Formula & Symmetry & Functional & Theoretical VBM–CBM gap [eV] \\
\hline
monoclinic Ba$_6$SSe$_3$Te$_2$ & C2/m & HSE & 2.5 \\